{"formula": "amorphous InGaZnO4", "case": "O atom (bonded to 1 In and 3 Zn at 1.85 to 2.24 Å), defect-free, quenched sample 4", "xc": "HSE06 on r2SCAN geometries", "remark": "such values missed their lab check; a learned potential made the glass", "oxygen-17 quadrupolar coupling C_Q [MHz]": 3.36}